Calculated properties

The reaction Ta(NtBu)(NMe2)3 → C10H26N4Ta* + H* (by C-H scission; Ta(NtBu)(NMe2)3 = (tert-butylimido)tris(dimethylamido)tantalum) at a full inhibitor layer of butanethiol (bound by BuSH → C4H9S* + ½ H2; 5.9 per nm²), less one molecule per cell, on clean molybdenum (110) surface (1.54 nm² periodic slab, gas held at 10 Pa) was studied in transition-state theory on optB88-vdW//r2SCAN+rVV10 (remark: not checked against measurements; from a constrained structure, not a true saddle; its electronic state is in doubt; the final products' energy is unknown; with estimated vibrations), where its log10 of net reaction events per site per second at 150 °C, disregarding competing reactions equals -39.4, its log10 of net reaction events per site per second at 250 °C, disregarding competing reactions equals -33.0 and its log10 of net reaction events per site per second at 350 °C, disregarding competing reactions equals -28.7.
The reaction Mo(cht)(CO)3 → Mo(cht)(CO)2* + CO (Mo(cht)(CO)3 = tricarbonyl(cycloheptatriene)molybdenum) on hydroxylated m-ZrO2(-111) with 4.5 bridging OH/nm² (1.33 nm² periodic slab, gas held at 10 Pa) was studied in transition-state theory on r2SCAN+rVV10 (remark: this method missed its lab check on sticking probabilities; a lower, reacted state exists; includes a rearrangement of the surface; the saddle may be that of another motion; with estimated vibrations), where its log10 of net reaction events per site per second at 150 °C, disregarding competing reactions equals -12.4, its log10 of net reaction events per site per second at 250 °C, disregarding competing reactions equals -10.4, its log10 of net reaction events per site per second at 350 °C, disregarding competing reactions equals -9.1 and its log10 of net reaction events per site per second at 450 °C, disregarding competing reactions equals -8.1.
Within transition-state theory on optB88-vdW//r2SCAN+rVV10, the reaction MoO2Cl2 → MoOCl2* + O* on clean rhodium (111) surface (0.99 nm² periodic slab, gas held at 10 Pa) (remark: r2SCAN+rVV10 missed its lab check on sticking probabilities; its electronic state is in doubt; r2SCAN+rVV10's magnetism here may be an artefact; with estimated vibrations) is found to have a common logarithm of the forward reaction rate coefficient (per second, from the adsorbed state) at 250 °C of 5.4.
(ethylcyclopentadienyl)(pyrrolyl)ruthenium adsorbed on a full inhibitor layer of butanethiol (bound by BuSH → C4H9S* + ½ H2; 5.6 per nm²) on TiN(100) (clean surface) (1.78 nm² surface unit cell) was studied in transition-state theory on optB88-vdW//r2SCAN+rVV10 (remark: not checked against measurements; its electronic state is in doubt; the reference layer relaxed to a lower form; with estimated vibrations), where its base-10 logarithm of the rate constant for desorption of the intact molecule in s⁻¹ at 150 °C equals 12.2.